First-principles data

We ran r²SCAN + T-matrix and Boltzmann transport on Ge at the C position in 4H-SiC (4H polytype, hexagonal (h) C site, charge +1, 1 unpaired electron, no free-carrier scattering, 1e20 defects/cm³, averaged over directions) (remark: this method missed its lab check on dopants that give free carriers; the defect's scattering is probably a little low; leaves out scattering by the defect's spin or reorientation; rough, as its electronic state depends on the k-points) and found that its reduction of the lattice thermal conductivity at 300 K is 65 % and its added thermal resistivity at 300 K is 4.4 m K/kW.
We ran PBEsol (partly with r²SCAN force constants) + T-matrix and Boltzmann transport on H at the O position in wurtzite BeO in #186 (charge +1, no free-carrier scattering, 1e20 defects/cm³, averaged over directions) (remark: the same calculation in r2SCAN missed its lab check on dopants that give free carriers; the defect's scattering is probably a little low) and found that its reduction of the lattice thermal conductivity at 300 K is 45 % and its added thermal resistivity at 300 K is 2.2 m K/kW.